Calculations on an O atom (neighbours In at 2.10 Å (which has 4 O), Zn at 2.10 Å (4 O), In at 2.14 Å (5 O), In at 2.59 Å (5 O); 2.38 Å from the defect) at an O vacancy with one H 2.4 Å away (charge 0; as H on metal; the missing O was bonded to 2 In and 1 Zn; the metals nearest to the vacant site are In at 1.8 Å, Zn at 1.8 Å, In at 2.4 Å, In at 3.1 Å and Zn at 3.7 Å) in non-crystalline In-Zn oxide of metal composition In:Zn = 1:2 with HSE06 on r2SCAN geometries (remark: a learned potential made the glass; this form is never the stable one in HSE06) yield a local s spin magnetization inside the PAW sphere of 0.006 electrons and a p-projected spin density integrated over the atomic PAW sphere of 0.043 electrons.
Calculations on a Co atom (in C11H10Co2O5; bonded to 5 C, and to 2 Co of the surface) of the adsorbed product of the step CCTBA → CO* + C11H10Co2O5* (CCTBA dissociates at its Co-C bond) on clean Co(0001) surface (surface coverage 1.19 nm⁻²) with PBEsol ΔSCF on r2SCAN+rVV10 geometries (remark: its lab check passed, but had no case like this; its calibration, in a metal, may not carry over; the product may have lower forms; less sure for a transition metal in a compound) yield a BE(Co 2p3/2) relative to the Fermi edge with single-line experimental calibration of 779.13 eV.
Calculations on the water-mediated scission of the Si–O bond in the silicon model cluster Si(SiH3)3–OH in the aqueous phase (in neat water with 3 additional explicit waters, associative route) with LC-ωPBE-D3(BJ)/SMD//B3LYP-D4 (remark: this method missed its lab check; the change with temperature is unreliable) yield a log10 of the pseudo-first-order Eyring rate constant per bond in s⁻¹ at 80 °C in pure water of -3.9 and a log10 of the pseudo-first-order Eyring rate constant per bond in s⁻¹ at 160 °C in pure water of -2.5.
Calculations on an S atom (in C2H5S; bonded to C, and to 2 Y of the surface) of reacted EtSH (split into C2H5S (on Y) and H (on O)) on bixbyite-phase Y2O3(111) after hydroxylation, with 3.1 OH/nm² in bridging positions (surface coverage 0.52 nm⁻²) with HSE06 ΔSCF on r2SCAN+rVV10 geometries (remark: its lab check passed, but had no case like this; other products may be lower) yield a S 2p3/2 BE (vs. E_vac of the adsorbate-free surface, one-point calibration to experiment) of 165.31 eV.
Calculations on inward diffusion of F at the Al-terminated NiAl(100) surface (the most weakly bound atom of an adsorbed layer of 4.5 F atoms/nm² (3 per cell), with the others left on the surface, from its most stable site on the surface to that up to 2.15 Å deep) with BEEF-vdW on rescaled rev-vdW-DF2 geometries (remark: not checked against measurements; metastable, as a structure with another adatom moved lies lower; the saddle leads to a state with another adatom moved) yield an energy barrier for the entire pathway, neglecting zero-point vibrational energy of 4.56 eV.
With r2SCAN ΔSCF on r2SCAN+rVV10 geometries, we obtain for a C atom (in CO; bonded to O, and to 4 Ta of the surface) of the adsorbed product of the step W(CO)5* → W(CO)4* + CO* (earlier: W(CO)6 dissociates at its bond to CO) on clean Ta(110) surface (surface coverage 0.81 nm⁻²) (remark: its lab check passed, but had no case like this; the product may have lower forms) a BE(C 1s) relative to the Fermi edge with single-line experimental calibration of 284.05 eV.
Calculations on a short-circuited Pt(111)/wurtzite AlN(0001)/Pt(111) capacitor (8 cation planes thick, fcc Pt strained to fit the film, single domain, with 1/3 O added for each outermost cation at its top interface, polarized away from the top interface, planes counted from the interface that the polarization points away from) with r2SCAN+rVV10 (remark: not checked against measurements; an electrode reconstructed; an interface reacted) yield an out-of-plane polar off-centering of cations relative to anions in cation plane 7 of 0.59 Å and an out-of-plane polar off-centering of cations relative to anions in cation plane 8 of 0.63 Å.
Calculations on a freestanding [2-1-10]-oriented nanowire, 0.47 nm in diameter, of trigonal Ta2N (P-3m1) (4-atom Ta2N2 repeat unit) with PBEsol on rescaled r2SCAN geometries yield a largest atomic moment, m_max of 0.20 μB, a minimum local magnetic moment (negative if antiparallel to the largest) of -0.20 μB and a Σμ_i over all atoms in the 4-atom cell of 0.00 μB.
With LAK on r2SCAN geometries, we obtain for the P63mc phase of ZnO incorporating 2.6×10²¹ As atoms per cm³ in place of 6.25% of its Zn atoms (neutral-dopant supercell, cell held at the pristine r2SCAN lattice, mirror-only site symmetry, spin-orbit coupling omitted) (remark: the same calculation in HSE06 missed its lab check) a c-axis electron conductivity mass of the pristine host under equivalent rigid-band n-type doping of 0.567 m_e and a basal-plane (⊥ c) electron conductivity mass of the pristine host under equivalent rigid-band n-type doping of 0.586 m_e.
Calculations on outward migration of oxygen at Rh(100) (1.7 O/nm², most stable site at 2.15–4.3 Å depth → most stable site at depth ≤ 2.15 Å) with rev-vdW-DF2 (remark: not checked against measurements; the saddle leads to a state with a displaced host atom; not the effective barrier, as the route passes a lower minimum that would trap the atom) yield a saddle-point energy relative to the initial site, ZPE not included of 1.41 eV.
Calculations on an In atom (with a share of the trapped electrons; neighbours O at 2.13, 2.19 and 2.21 Å; nearest metal Ga at 2.80 Å; 4.32 Å from the defect) at interstitial H (charge -1; as a hydroxyl; nearest metals Ga at 2.3 Å, Zn at 2.6 Å, Ga at 2.6 Å, In at 2.8 Å and Zn at 2.9 Å) in amorphous In-Ga-Zn oxide (In:Ga:Zn = 1:4:1) with HSE06 ΔSCF on r2SCAN geometries (remark: not checked against measurements; a learned potential made the glass; metals trap two of the electrons, and in HSE06 such forms are almost never as stable as charge +1; includes a lasting rearrangement of the glass; without the cell's charged background, about 0.2 eV higher per unit of positive charge) yield an In 3d core-level shift (CLS) from the mean In binding energy in the pristine film of -0.65 eV.
With LDA + Kubo-Greenwood on PBEsol geometries, we obtain for niobium atoms randomly occupying molybdenum lattice sites in cubic Mo (Im-3m) (N_defects/N_sites = 6.0/100, static ions, directional average) (remark: the extrapolation to zero broadening is over 20% unsure) an electrical resistivity in the T → 0 limit of 1.8 μΩ·cm and a specific residual resistivity of the defects ρ_0/c of 0.30 μΩ cm per % of sites.